{"formula": "NaLaHfSnO6", "sg": "R3, No. 146", "xc": "HSE06", "remark": "doubtful: it includes the strain energy of another functional's geometry", "energy of mixing from NaLaSn2O6 and NaLaHf2O6 in the R3 structure [meV/atom]": -10.54}